Relaxed structures from a DFT study of these cases:
- an As vacancy with added N near the interface of Al2O3 on As-terminated GaAs(001)
- an As vacancy near the interface of Al2O3 on As-terminated GaAs(001)

They can include metastable forms and reference structures, such as a clean host or a free molecule. Learned potentials proposed many of the starting structures, and made any amorphous part.

A periodic cell (Al56As55Ga48H4NO78, charge -1, net moment 1 μB), relaxed in r2SCAN:
242
Lattice="11.3358 0 0 0 11.3358 0 -0.0883 -0.3394 31.3893" pbc="T T T"
As 9.61 3.405 0.208
As 3.678 3.572 0.26
As 1.168 6.576 0.301
As 7.491 7.209 0.349
As 1.099 0.504 0.421
H 0.104 5.51 0.507
As 10.241 10.032 0.519
As 4.899 10.132 0.727
As 6.583 0.587 0.935
Ga 8.544 5.256 1.49
Ga 11.265 2.443 1.664
Ga 2.728 5.283 1.721
Ga 5.397 2.677 1.768
Ga 11.309 8.125 1.777
Ga 5.898 8.152 1.9
Ga 2.85 11.056 1.902
Ga 8.575 10.892 2.072
As 7.075 3.937 3.093
As 4.242 6.733 3.119
As 1.352 3.842 3.2
As 9.857 6.677 3.162
As 1.456 9.498 3.238
As 9.95 1.113 3.322
As 4.188 1.164 3.349
As 7.139 9.516 3.488
Ga 8.445 2.526 4.629
Ga 5.655 5.316 4.567
Ga 11.284 5.282 4.597
Ga 2.844 8.08 4.647
Ga 2.737 2.523 4.733
Ga 0.023 10.945 4.663
Ga 5.633 11.016 4.728
Ga 8.552 8.029 4.759
As 1.382 1.036 6.14
As 7.076 1.091 6.106
As 4.237 3.93 6.078
As 9.87 3.906 6.091
As 1.399 6.672 6.061
As 7.04 6.67 6.127
As 4.209 9.548 6.1
As 9.95 9.526 6.114
Ga 5.637 2.498 7.504
Ga 11.276 2.46 7.515
Ga 2.813 5.305 7.521
Ga 0.014 8.098 7.507
Ga 5.637 8.144 7.516
Ga 8.494 10.961 7.499
Ga 8.467 5.277 7.553
Ga 2.808 10.957 7.552
As 4.242 1.067 8.947
As 1.383 3.872 8.939
As 7.066 9.558 8.944
As 9.879 1.036 8.962
As 7.046 3.865 8.98
As 4.213 6.736 8.959
As 9.91 6.71 8.95
As 1.389 9.512 8.962
Ga 8.457 2.437 10.397
Ga 2.809 2.47 10.366
Ga -0.026 5.28 10.379
Ga 5.646 5.329 10.365
Ga 2.788 8.12 10.409
Ga 8.472 8.116 10.359
Ga 11.284 10.915 10.361
Ga 5.67 11.005 10.376
As 1.384 1.003 11.739
As 4.221 3.937 11.785
As 9.841 3.902 11.799
As 7.078 6.704 11.818
As 9.842 9.522 11.82
As 4.234 9.575 11.766
As 7.076 1.043 11.888
As 1.379 6.674 11.857
Ga 11.253 2.399 13.091
Ga 5.677 2.599 13.212
Ga 11.197 8.046 13.228
Ga 5.659 8.179 13.163
Ga 2.821 10.978 13.194
Ga 2.835 5.287 13.311
Ga 8.449 5.286 13.327
Ga 8.468 10.9 13.344
As 4.249 1.173 14.53
As 1.347 3.731 14.53
As 1.368 9.452 14.514
As 9.938 1.043 14.63
As 4.382 6.783 14.696
As 7.029 3.928 14.832
As 9.84 6.669 14.821
As 6.995 9.416 14.772
Ga 5.628 11.097 15.936
Ga 2.833 2.494 16.049
Ga 11.206 4.982 16.002
Ga 2.821 8.16 15.982
Ga 0.061 10.881 15.964
Ga 8.509 2.399 16.126
Ga 5.734 5.487 16.395
Ga 8.313 7.941 16.423
As 1.928 6.025 17.075
As 9.45 10.019 17.126
As 3.64 10.22 17.158
As 1.807 0.602 17.428
As 3.756 4.356 17.526
As 7.014 0.984 17.564
As 9.938 3.671 17.591
H 5.936 2.086 17.752
N 7.115 6.582 17.802
Al 8.455 5.375 18.517
H 1.39 6.226 18.482
Al 6.443 7.32 19.445
Al 10.041 9.875 19.377
O 9.665 6.158 19.541
Al 4.26 10.296 19.461
O 5.119 8.733 19.797
O 10.917 8.345 19.883
O 5.293 0.328 20.081
O 8.051 4.457 20.119
O 2.261 7.535 20.139
O 8.421 10.204 20.087
Al 7.253 0.177 20.24
O 2.72 2.017 20.25
O 5.127 6.27 20.224
O 2.607 10.327 20.165
Al 1.211 9.093 20.327
O 0.081 10.667 20.341
Al 1.483 0.593 20.362
O 5.448 3.29 20.439
O 8.207 1.666 20.543
O 0.33 4.675 20.544
Al 4.429 1.836 20.58
O 0.249 1.982 20.581
Al 3.991 7.59 20.556
O 7.723 7.786 20.591
O 2.826 4.704 20.731
Al 1.553 5.949 20.676
Al 7.208 3.14 20.831
Al 9.84 4.79 20.767
Al 9.573 7.445 20.79
Al 1.516 3.309 20.884
Al 4.58 4.787 21.083
Al 9.961 1.683 21.241
Al 7.847 9.237 21.736
O 9.639 3.31 21.978
O 9.709 6.084 22.034
O 9.579 8.895 22.043
O 1.061 9.064 22.1
O 7.182 10.92 22.068
O 1.784 0.614 22.235
O 3.795 7.787 22.291
Al 10.914 10.104 22.32
O 10.113 0.38 22.414
O 4.409 1.697 22.352
O 1.371 6.398 22.405
O 6.974 2.94 22.617
O 1.488 3.462 22.824
O 4.815 4.916 22.773
Al 2.111 7.938 22.922
O 4.209 10.259 22.942
Al 3.396 0.364 22.979
O 6.713 8.499 23.076
Al 4.974 8.792 23.19
Al 8.577 3.086 23.388
Al 1.382 1.813 23.505
Al 5.527 2.392 23.519
Al 1.347 5.101 23.604
Al 7.554 0.178 23.698
Al 9.551 5.975 23.76
O 11.184 10.283 24.121
O 8.648 1.54 24.157
O 8.55 4.547 24.325
O 6.055 0.862 24.37
O 8.785 7.407 24.397
Al 10.058 0.382 24.479
O 2.761 1.126 24.457
O -0.013 1.724 24.498
Al 4.63 5.121 24.515
O 11.125 5.457 24.496
O 8.67 10.398 24.531
O 2.728 5.632 24.571
O 2.097 8.509 24.584
O 4.97 3.356 24.834
Al 6.784 7.661 24.756
O 4.952 8.216 24.859
O 6.35 5.948 25.018
Al 9.149 8.878 25.324
Al 0.792 9.509 25.337
Al 3.51 8.966 25.74
Al 7.575 4.924 25.819
O 4.246 10.561 25.945
Al 5.617 0.305 26.009
Al 2.846 0.542 26.159
O 7.595 8.498 26.225
Al -0.022 1.981 26.266
Al 10.844 5.103 26.277
O 10.755 8.757 26.262
O 1.886 10.364 26.338
O 4.169 5.048 26.408
Al 2.714 6.007 26.367
O 10.312 0.513 26.462
Al 4.768 3.402 26.649
O 10.608 3.471 26.617
O 9.072 5.654 26.621
O 4.479 1.518 26.759
O 1.68 1.87 26.772
O 7.007 0.018 26.913
O 6.605 3.83 26.894
O 1.081 5.622 26.94
O 3.155 7.677 26.917
Al 7.728 8.381 27.961
Al 11.132 8.738 28.096
Al 10.31 0.358 28.254
O 3.832 3.176 28.349
Al 8.893 5.623 28.406
Al 1.631 2.344 28.521
O 7.472 6.718 28.5
Al 6.945 0.138 28.63
O 9.413 8.64 28.575
Al 4.448 1.425 28.691
O 11.12 1.863 28.712
Al 6.835 3.568 28.683
O 1.034 7.633 28.657
Al 2.963 7.717 28.724
O 0.212 10.401 28.664
O 6.257 1.927 28.934
O 8.506 3.988 28.89
O 10.55 5.454 28.9
Al 1.029 5.738 28.884
O 5.137 -0.22 28.971
O 2.66 0.917 28.97
O 2.904 5.89 28.983
O 8.785 0.012 29.091
O 1.09 3.888 29.181
O 7.074 9.511 29.182
O 5.682 4.857 29.321
O 4.849 7.775 29.26
O 2.963 9.44 29.346
Al 10.547 3.578 29.396
Al 3.924 4.495 29.573
Al 1.788 10.78 29.57
Al 6.12 6.55 29.73
Al 4.796 9.542 29.707
Al 8.762 9.718 29.957
H 6.891 0.418 30.87

A periodic cell (Al56As55Ga48H4NO78), relaxed in r2SCAN:
242
Lattice="11.3358 0 0 0 11.3358 0 -0.0883 -0.3394 31.3893" pbc="T T T"
As 9.579 3.457 0.214
As 3.64 3.578 0.276
As 1.177 6.603 0.318
As 7.51 7.308 0.347
As 0.857 0.407 0.395
H 0.105 5.54 0.503
As 10.296 10.033 0.559
As 4.837 10.159 0.74
As 6.544 0.6 0.943
Ga 8.536 5.318 1.498
Ga 11.171 2.51 1.733
Ga 2.712 5.295 1.741
Ga 5.359 2.698 1.784
Ga 0.027 8.084 1.864
Ga 5.874 8.186 1.91
Ga 2.74 11.024 1.915
Ga 8.556 10.947 2.107
As 7.048 3.973 3.083
As 4.231 6.75 3.124
As 1.328 3.865 3.22
As 9.829 6.699 3.193
As 4.11 1.173 3.323
As 1.423 9.504 3.309
As 9.919 1.143 3.368
As 7.125 9.543 3.491
Ga 8.396 2.569 4.649
Ga 5.636 5.335 4.582
Ga 11.26 5.298 4.627
Ga 2.849 8.082 4.682
Ga -0.011 10.968 4.717
Ga 5.589 11.042 4.715
Ga 2.707 2.539 4.752
Ga 8.522 8.055 4.785
As 7.033 1.113 6.1
As 4.215 3.947 6.081
As 9.844 3.923 6.106
As 1.381 6.686 6.075
As 7.018 6.686 6.139
As 9.918 9.542 6.138
As 4.199 9.568 6.109
As 1.362 1.057 6.163
Ga 5.611 2.519 7.517
Ga 11.251 2.478 7.536
Ga 2.794 5.317 7.536
Ga -0.004 8.114 7.526
Ga 5.62 8.161 7.534
Ga 8.458 10.986 7.509
Ga 8.447 5.296 7.571
Ga 2.792 10.972 7.569
As 1.365 3.887 8.947
As 4.226 1.082 8.954
As 9.853 1.052 8.966
As 7.027 3.88 8.984
As 9.894 6.724 8.958
As 4.195 6.75 8.963
As 1.375 9.526 8.97
As 7.046 9.576 8.952
Ga 2.792 2.483 10.376
Ga 8.439 2.452 10.409
Ga 5.63 5.344 10.372
Ga 11.295 5.294 10.391
Ga 2.773 8.132 10.421
Ga 8.457 8.132 10.366
Ga 11.266 10.93 10.366
Ga 5.653 11.021 10.389
As 1.369 1.014 11.739
As 4.21 3.948 11.785
As 9.828 3.914 11.804
As 7.066 6.716 11.816
As 9.83 9.534 11.82
As 4.221 9.586 11.77
As 7.063 1.055 11.894
As 1.368 6.683 11.861
Ga 11.242 2.411 13.096
Ga 5.665 2.613 13.218
Ga 11.186 8.057 13.229
Ga 5.649 8.19 13.165
Ga 2.808 10.99 13.198
Ga 2.83 5.296 13.316
Ga 8.437 5.298 13.331
Ga 8.46 10.91 13.348
As 4.239 1.183 14.531
As 1.346 3.737 14.529
As 1.361 9.458 14.508
As 9.933 1.049 14.628
As 4.38 6.788 14.694
As 7.021 3.938 14.834
As 9.833 6.678 14.818
As 6.992 9.423 14.769
Ga 5.625 11.104 15.929
Ga 11.204 4.99 15.993
Ga 2.817 8.167 15.974
Ga 0.058 10.885 15.96
Ga 8.505 2.405 16.122
Ga 2.825 2.5 16.058
Ga 5.732 5.496 16.402
Ga 8.313 7.949 16.422
As 1.918 6.041 17.07
As 9.449 10.026 17.124
As 3.645 10.215 17.146
As 1.808 0.595 17.425
As 3.746 4.374 17.53
As 7.012 0.988 17.554
As 9.95 3.669 17.576
H 5.93 2.086 17.741
N 7.114 6.573 17.805
Al 8.471 5.373 18.499
H 1.375 6.252 18.474
Al 10.058 9.865 19.37
Al 4.271 10.253 19.448
O 9.677 6.159 19.528
Al 6.462 7.294 19.462
O 5.122 8.685 19.795
O 10.938 8.335 19.877
O 5.305 0.286 20.058
O 8.07 4.45 20.09
O 2.29 7.521 20.148
O 8.438 10.186 20.083
O 2.618 10.309 20.143
Al 7.269 0.158 20.227
O 2.735 2.011 20.21
Al 1.504 0.58 20.343
O 5.171 6.227 20.3
Al 1.232 9.081 20.32
O 0.093 10.656 20.342
O 5.472 3.247 20.379
O 8.24 1.644 20.509
Al 4.444 1.798 20.534
O 0.352 4.667 20.519
O 0.27 1.97 20.564
Al 4.014 7.545 20.58
O 7.737 7.776 20.601
O 2.848 4.701 20.742
Al 9.859 4.784 20.745
Al 1.567 5.94 20.666
Al 7.237 3.115 20.774
Al 9.586 7.44 20.783
Al 1.532 3.296 20.858
Al 4.601 4.71 21.067
Al 9.982 1.677 21.219
Al 7.862 9.237 21.74
O 9.669 3.307 21.952
O 9.725 6.075 22.021
O 9.597 8.888 22.041
O 1.082 9.057 22.093
O 7.186 10.919 22.053
O 1.819 0.606 22.213
O 4.417 1.706 22.306
O 3.825 7.725 22.322
Al 10.933 10.098 22.296
O 10.137 0.38 22.401
O 1.377 6.391 22.396
O 7.01 2.953 22.554
O 1.498 3.457 22.802
O 4.843 4.57 22.797
Al 2.125 7.929 22.915
O 4.182 10.233 22.914
Al 3.441 0.38 22.974
O 6.717 8.494 23.076
Al 4.982 8.791 23.195
Al 8.587 3.097 23.348
Al 5.461 2.62 23.406
Al 1.395 1.803 23.465
Al 1.352 5.087 23.581
Al 7.51 0.233 23.677
Al 9.554 5.978 23.745
O 8.656 1.559 24.127
O 11.174 10.272 24.107
O 6.024 0.952 24.321
O 8.549 4.549 24.31
Al 10.049 0.388 24.415
O 2.768 1.145 24.441
O 8.784 7.406 24.392
O 0 1.721 24.46
Al 4.624 5.081 24.544
O 11.133 5.45 24.481
O 2.76 5.615 24.536
O 8.646 10.424 24.502
O 2.099 8.486 24.582
Al 6.784 7.666 24.757
O 4.984 3.346 24.909
O 4.96 8.23 24.87
O 6.332 5.938 24.984
Al 9.147 8.905 25.284
Al 0.797 9.505 25.314
Al 3.511 8.995 25.734
Al 7.566 4.915 25.802
O 4.26 10.593 25.901
Al 5.615 0.374 25.953
Al 2.858 0.545 26.13
Al -0.005 1.982 26.212
O 7.611 8.508 26.223
O 10.753 8.763 26.242
Al 10.847 5.1 26.256
Al 2.715 6.035 26.331
O 1.91 10.348 26.316
O 10.318 0.534 26.439
O 4.152 5.061 26.433
O 10.649 3.469 26.623
O 9.069 5.636 26.607
Al 4.761 3.413 26.692
O 4.455 1.523 26.788
O 1.676 1.838 26.79
O 6.983 0.057 26.895
O 6.6 3.867 26.931
O 1.088 5.638 26.915
O 3.16 7.692 26.913
Al 7.75 8.401 27.958
Al 11.14 8.742 28.055
Al 10.314 0.394 28.216
O 3.839 3.186 28.379
Al 8.892 5.624 28.387
Al 1.604 2.344 28.529
O 7.483 6.737 28.498
Al 6.936 0.149 28.61
O 1.032 7.637 28.64
O 9.438 8.649 28.581
O 0.197 10.411 28.627
Al 4.436 1.426 28.702
Al 6.832 3.581 28.71
Al 2.956 7.722 28.715
O 11.114 1.874 28.754
Al 1.03 5.742 28.844
O 8.51 3.997 28.905
O 10.55 5.468 28.888
O 5.13 -0.221 28.981
O 6.249 1.935 28.952
O 2.898 5.907 29.012
O 8.801 0.057 29.074
O 2.633 0.937 29.055
O 1.087 3.904 29.178
O 7.132 9.546 29.188
O 4.849 7.804 29.266
O 2.933 9.447 29.345
Al 10.541 3.594 29.394
O 5.684 4.883 29.373
Al 1.747 10.773 29.549
Al 3.917 4.51 29.593
Al 6.133 6.587 29.725
Al 4.745 9.562 29.723
Al 8.825 9.776 29.908
H 6.839 0.421 30.875

A periodic cell (Al56As55Ga48H4NO78), relaxed in r2SCAN:
242
Lattice="11.3358 0 0 0 11.3358 0 -0.0883 -0.3394 31.3893" pbc="T T T"
As 9.588 3.439 0.203
As 3.652 3.566 0.264
As 1.19 6.591 0.316
As 7.513 7.284 0.346
As 0.871 0.393 0.394
H 0.118 5.528 0.496
As 10.312 10.018 0.564
As 4.846 10.143 0.741
As 6.553 0.585 0.943
Ga 8.544 5.298 1.492
Ga 11.179 2.496 1.727
Ga 2.722 5.279 1.736
Ga 5.367 2.685 1.778
Ga 0.039 8.068 1.866
Ga 5.882 8.168 1.909
Ga 2.749 11.009 1.916
Ga 8.566 10.932 2.107
As 7.055 3.958 3.08
As 4.237 6.735 3.123
As 1.335 3.85 3.215
As 9.836 6.683 3.188
As 4.118 1.16 3.32
As 1.432 9.49 3.31
As 9.927 1.131 3.366
As 7.132 9.528 3.49
Ga 8.402 2.555 4.648
Ga 5.643 5.321 4.58
Ga 11.267 5.284 4.623
Ga 2.713 2.526 4.749
Ga 2.856 8.068 4.683
Ga -0.005 10.955 4.717
Ga 5.596 11.028 4.713
Ga 8.53 8.04 4.783
As 7.038 1.101 6.099
As 4.219 3.935 6.079
As 9.849 3.912 6.104
As 1.385 6.673 6.074
As 7.023 6.674 6.137
As 9.923 9.53 6.136
As 4.204 9.556 6.109
As 1.368 1.045 6.162
Ga 5.614 2.507 7.516
Ga 11.255 2.467 7.535
Ga 2.798 5.305 7.535
Ga 0 8.102 7.526
Ga 5.625 8.149 7.533
Ga 8.462 10.973 7.508
Ga 8.451 5.285 7.57
Ga 2.796 10.96 7.568
As 1.367 3.877 8.947
As 9.856 1.041 8.965
As 4.228 1.072 8.954
As 7.029 3.869 8.984
As 4.198 6.74 8.962
As 9.896 6.714 8.958
As 1.377 9.516 8.969
As 7.049 9.565 8.952
Ga 8.44 2.442 10.408
Ga 2.793 2.473 10.377
Ga 5.631 5.334 10.372
Ga 11.296 5.284 10.391
Ga 2.775 8.121 10.42
Ga 8.459 8.122 10.368
Ga 11.267 10.919 10.367
Ga 5.655 11.01 10.389
As 1.368 1.005 11.74
As 4.208 3.94 11.786
As 9.828 3.905 11.801
As 7.066 6.708 11.818
As 9.83 9.526 11.823
As 4.22 9.577 11.769
As 7.064 1.045 11.893
As 1.366 6.677 11.861
Ga 11.24 2.402 13.095
Ga 5.664 2.602 13.215
Ga 11.185 8.048 13.235
Ga 5.649 8.184 13.166
Ga 2.807 10.98 13.199
Ga 2.825 5.288 13.315
Ga 8.439 5.29 13.33
Ga 8.457 10.9 13.352
As 4.238 1.174 14.528
As 1.339 3.73 14.529
As 1.358 9.452 14.514
As 9.93 1.043 14.63
As 4.372 6.785 14.692
As 7.022 3.927 14.829
As 9.829 6.67 14.822
As 6.989 9.414 14.774
Ga 5.621 11.098 15.931
Ga 11.199 4.982 15.999
Ga 2.813 8.161 15.982
Ga 0.05 10.879 15.965
Ga 8.502 2.398 16.126
Ga 2.824 2.495 16.05
Ga 5.723 5.483 16.384
Ga 8.301 7.93 16.434
As 1.92 6.026 17.071
As 9.438 10.015 17.122
As 3.635 10.22 17.15
As 1.8 0.599 17.426
As 3.749 4.358 17.523
As 7.009 0.984 17.559
As 9.939 3.666 17.586
H 5.931 2.085 17.75
N 7.127 6.59 17.792
Al 8.462 5.375 18.509
H 1.378 6.227 18.478
Al 6.457 7.322 19.439
Al 10.05 9.872 19.368
Al 4.27 10.291 19.449
O 9.674 6.158 19.53
O 5.131 8.73 19.787
O 10.93 8.344 19.875
O 5.303 0.32 20.075
O 8.058 4.458 20.111
O 2.276 7.536 20.129
O 8.435 10.204 20.087
Al 7.262 0.174 20.232
O 2.733 2.016 20.237
O 5.144 6.266 20.219
O 2.619 10.326 20.156
Al 1.495 0.591 20.342
Al 1.225 9.091 20.316
O 0.089 10.665 20.337
O 5.458 3.284 20.428
O 8.217 1.663 20.532
O 0.342 4.675 20.531
Al 4.006 7.584 20.545
Al 4.441 1.83 20.569
O 0.261 1.981 20.569
O 7.736 7.786 20.587
O 2.838 4.706 20.719
Al 1.564 5.949 20.658
Al 7.218 3.136 20.818
Al 9.851 4.788 20.753
Al 9.585 7.444 20.781
Al 1.529 3.309 20.863
Al 4.592 4.781 21.072
Al 9.972 1.683 21.225
Al 7.863 9.237 21.73
O 9.651 3.308 21.966
O 9.719 6.081 22.024
O 9.595 8.893 22.04
O 1.078 9.064 22.09
O 7.19 10.918 22.064
O 1.798 0.608 22.218
O 4.423 1.686 22.343
O 3.814 7.778 22.282
Al 10.931 10.106 22.299
O 10.126 0.385 22.408
O 1.383 6.398 22.39
O 6.984 2.933 22.606
O 1.505 3.461 22.805
O 4.83 4.889 22.766
Al 2.128 7.936 22.904
Al 3.407 0.354 22.965
O 4.211 10.245 22.966
O 6.731 8.495 23.077
Al 4.992 8.781 23.184
Al 8.586 3.082 23.371
Al 1.399 1.813 23.477
Al 5.537 2.39 23.509
Al 1.36 5.096 23.58
Al 7.564 0.178 23.69
Al 9.558 5.967 23.747
O 8.66 1.541 24.149
O 11.204 10.291 24.104
O 8.562 4.537 24.322
Al 10.075 0.388 24.445
O 6.069 0.861 24.374
O 2.77 1.123 24.445
O 8.793 7.394 24.396
O 0.006 1.737 24.476
Al 4.643 5.107 24.503
O 11.136 5.443 24.481
O 8.686 10.401 24.524
O 2.742 5.622 24.552
O 2.113 8.496 24.573
O 4.985 3.345 24.836
Al 6.798 7.652 24.754
O 4.969 8.204 24.856
O 6.358 5.937 25.018
Al 9.16 8.877 25.303
Al 0.811 9.506 25.311
Al 3.529 8.955 25.724
Al 7.582 4.91 25.813
O 4.261 10.552 25.945
Al 5.632 0.298 26.009
Al 2.862 0.526 26.135
Al 0.012 1.984 26.233
O 7.618 8.497 26.229
O 10.77 8.751 26.236
Al 10.855 5.093 26.255
Al 2.722 6.005 26.336
O 1.897 10.353 26.331
O 10.335 0.531 26.446
O 4.165 5.034 26.408
Al 4.774 3.392 26.646
O 10.652 3.465 26.644
O 9.085 5.634 26.617
O 4.485 1.505 26.77
O 1.7 1.842 26.787
O 7.014 0.009 26.929
O 6.606 3.829 26.906
O 1.091 5.623 26.925
O 3.168 7.668 26.907
Al 7.759 8.394 27.965
Al 11.157 8.731 28.052
Al 10.334 0.384 28.224
O 3.836 3.164 28.36
Al 8.906 5.615 28.398
Al 1.646 2.344 28.527
O 7.495 6.729 28.503
Al 6.957 0.131 28.643
O 1.045 7.626 28.641
O 9.454 8.638 28.577
O 0.208 10.397 28.632
Al 4.453 1.413 28.698
O 11.145 1.863 28.746
Al 6.836 3.566 28.692
Al 2.967 7.708 28.709
Al 1.039 5.733 28.847
O 8.509 3.987 28.896
O 10.561 5.454 28.907
O 5.144 -0.236 28.982
O 2.653 0.918 29.046
O 6.26 1.921 28.952
O 2.911 5.893 29
O 8.825 0.048 29.09
O 1.107 3.895 29.182
O 7.154 9.534 29.208
O 5.689 4.868 29.35
O 4.861 7.793 29.261
O 2.943 9.432 29.343
Al 10.567 3.58 29.388
Al 1.76 10.761 29.546
Al 3.925 4.492 29.575
Al 6.139 6.569 29.72
Al 4.75 9.548 29.725
Al 8.852 9.76 29.913
H 6.853 0.403 30.875

A periodic cell (Al56As55Ga48H4NO78, charge +1, net moment 1 μB), relaxed in r2SCAN:
242
Lattice="11.3358 0 0 0 11.3358 0 -0.0883 -0.3394 31.3893" pbc="T T T"
As 9.627 3.464 0.037
As 3.65 3.538 0.256
As 1.112 6.524 0.268
As 7.529 7.282 0.333
As 0.866 0.383 0.385
H 0.041 5.462 0.468
As 10.308 10.007 0.55
As 4.842 10.13 0.742
As 6.545 0.566 0.948
Ga 8.548 5.245 1.404
Ga 11.135 2.482 1.627
Ga 2.677 5.241 1.7
Ga 5.352 2.65 1.776
Ga 0.005 8.035 1.821
Ga 5.869 8.14 1.883
Ga 2.734 10.981 1.9
Ga 8.55 10.9 2.095
As 7.049 3.931 3.033
As 9.809 6.635 3.141
As 4.205 6.7 3.072
As 1.289 3.807 3.167
As 4.093 1.126 3.307
As 9.91 1.121 3.314
As 1.409 9.445 3.268
As 7.112 9.491 3.472
Ga 5.61 5.276 4.52
Ga 8.373 2.515 4.602
Ga 11.232 5.239 4.578
Ga 2.825 8.019 4.639
Ga 2.668 2.49 4.707
Ga 8.505 7.985 4.742
Ga 11.299 10.919 4.656
Ga 5.565 10.983 4.686
As 4.186 3.89 6.032
As 1.353 6.623 6.032
As 1.331 0.995 6.116
As 7.011 1.057 6.061
As 9.814 3.862 6.065
As 6.984 6.617 6.085
As 4.168 9.501 6.072
As 9.899 9.483 6.087
Ga 11.211 2.404 7.484
Ga 5.571 2.45 7.464
Ga 2.758 5.248 7.486
Ga 8.399 5.223 7.515
Ga 11.305 8.049 7.477
Ga 5.586 8.081 7.48
Ga 2.75 10.9 7.516
Ga 8.428 10.915 7.453
As 4.184 1.005 8.901
As 9.819 0.973 8.924
As 1.322 3.812 8.896
As 6.985 3.804 8.943
As 4.157 6.676 8.921
As 9.842 6.656 8.895
As 1.34 9.457 8.937
As 7.016 9.493 8.891
Ga 2.737 2.394 10.312
Ga 11.221 5.209 10.312
Ga 5.579 5.26 10.322
Ga 8.421 8.06 10.312
Ga 11.217 10.848 10.329
Ga 5.607 10.92 10.307
Ga 8.39 2.363 10.353
Ga 2.741 8.056 10.377
As 1.322 0.93 11.702
As 4.156 3.846 11.726
As 4.204 9.502 11.738
As 7.029 0.915 11.818
As 9.772 3.826 11.758
As 1.271 6.615 11.772
As 7.026 6.641 11.762
As 9.784 9.444 11.801
Ga 11.181 2.32 13.048
Ga 5.606 2.434 13.094
Ga 5.66 8.119 13.137
Ga 2.773 10.902 13.142
Ga 2.691 5.199 13.167
Ga 11.128 7.96 13.214
Ga 8.391 5.236 13.261
Ga 8.388 10.781 13.33
As 4.184 1.08 14.495
As 1.262 3.665 14.473
As 4.183 6.744 14.502
As 1.32 9.386 14.469
As 9.835 0.976 14.593
As 6.984 3.76 14.68
As 9.752 6.598 14.812
As 6.964 9.318 14.842
Ga 5.205 4.989 15.791
Ga 0.077 10.925 15.864
Ga 5.539 11.006 15.934
Ga 2.703 2.374 15.98
Ga 11.144 4.915 15.967
Ga 2.755 8.109 15.981
Ga 8.459 2.338 16.137
Ga 8.212 7.733 16.551
As 1.841 5.984 17.042
As 9.823 9.577 17.13
As 3.604 10.137 17.226
As 1.763 0.538 17.409
As 3.614 4.25 17.449
As 6.985 0.896 17.518
As 10.035 3.477 17.596
H 5.984 2.027 17.752
N 7.568 6.609 17.945
Al 8.746 5.293 18.495
H 1.417 6.228 18.475
Al 10.036 9.845 19.485
Al 4.233 10.354 19.574
Al 6.939 6.583 19.704
O 9.8 6.009 19.754
O 10.974 8.323 19.936
O 7.607 4.792 19.972
O 8.383 10.194 20.042
O 5.31 0.411 20.062
O 2.73 2.026 20.237
O 2.386 7.57 20.208
O 5.087 8.989 20.178
O 2.542 10.44 20.182
Al 7.242 0.207 20.252
Al 1.463 0.634 20.425
O 8.217 1.756 20.438
O 5.44 3.293 20.397
O 5.255 6.272 20.358
Al 1.262 9.111 20.381
O 0.044 10.699 20.401
Al 4.435 1.862 20.588
O 0.273 2.056 20.594
O 0.553 4.714 20.59
Al 4.158 7.65 20.645
Al 7.214 3.254 20.718
O 2.963 4.714 20.801
Al 1.749 5.995 20.793
O 7.88 7.659 20.778
Al 1.633 3.317 20.948
Al 9.694 7.443 20.944
Al 10.205 4.862 21.013
Al 4.679 4.765 21.14
Al 9.967 1.736 21.186
Al 7.855 9.245 21.729
O 9.618 3.4 21.891
O 9.628 9.003 22.052
O 1.095 9.109 22.148
O 7.231 10.978 22.051
O 9.947 6.133 22.226
O 1.766 0.7 22.286
O 10.137 0.501 22.423
O 4.391 1.76 22.354
O 3.863 7.72 22.401
Al 10.957 10.215 22.35
O 7.017 3.003 22.512
O 1.441 6.434 22.497
O 1.515 3.525 22.88
O 4.917 4.607 22.852
Al 3.402 0.442 23.028
Al 2.175 8.002 22.976
O 4.092 10.27 22.979
O 6.736 8.582 23.099
Al 4.995 8.87 23.191
Al 8.563 3.157 23.339
Al 5.48 2.665 23.423
Al 1.368 1.882 23.579
Al 7.55 0.28 23.682
Al 1.389 5.147 23.715
Al 9.622 6.015 23.943
O 8.657 1.64 24.147
O 11.238 10.435 24.145
O 6.053 0.988 24.325
O 8.553 4.584 24.32
O 8.809 7.482 24.413
Al 10.063 0.502 24.519
O 2.758 1.205 24.497
O 8.693 10.503 24.533
O -0.028 1.9 24.591
Al 4.674 5.126 24.587
O 2.839 5.662 24.597
O 2.119 8.564 24.639
O 11.18 5.441 24.673
Al 6.793 7.734 24.77
O 5.011 3.379 24.935
O 4.998 8.311 24.882
O 6.35 5.997 24.998
Al 9.155 8.975 25.315
Al 0.825 9.604 25.351
Al 7.554 4.944 25.811
Al 3.558 9.046 25.758
O 4.277 10.654 25.939
Al 5.649 0.418 25.969
Al 2.883 0.609 26.184
O 7.614 8.583 26.23
O 10.775 8.823 26.244
Al 0.014 2.058 26.381
Al 2.808 6.078 26.385
O 1.914 10.438 26.381
O 10.325 0.591 26.475
O 4.234 5.099 26.491
Al 10.89 5.188 26.516
O 9.036 5.688 26.571
Al 4.789 3.436 26.716
O 4.503 1.572 26.824
O 1.741 1.951 26.805
O 7.018 0.107 26.914
O 6.623 3.879 26.941
O 3.23 7.742 26.94
O 10.643 3.53 26.965
O 1.22 5.645 26.968
Al 7.744 8.459 27.96
Al 11.163 8.74 28.067
Al 10.364 0.372 28.246
O 3.789 3.202 28.416
Al 8.875 5.725 28.355
O 7.46 6.795 28.474
Al 6.977 0.19 28.631
Al 1.766 2.424 28.557
O 10.599 5.592 28.604
O 9.448 8.657 28.575
O 0.22 10.394 28.644
Al 4.48 1.448 28.739
O 11.239 1.823 28.709
Al 6.871 3.62 28.721
O 1.088 7.676 28.655
Al 3.008 7.766 28.737
O 8.542 4.088 28.862
Al 1.097 5.794 28.901
O 5.18 -0.186 29.003
O 2.689 0.937 29.047
O 6.281 1.982 28.975
Al 10.567 3.579 29.049
O 8.841 0.074 29.091
O 1.087 3.951 29.147
O 2.96 5.954 29.078
O 7.155 9.585 29.208
O 4.886 7.846 29.267
O 5.707 4.9 29.372
O 2.976 9.484 29.355
Al 1.776 10.793 29.537
Al 3.951 4.535 29.631
Al 6.14 6.615 29.721
Al 4.785 9.597 29.733
Al 8.85 9.787 29.916
H 6.846 0.4 30.884
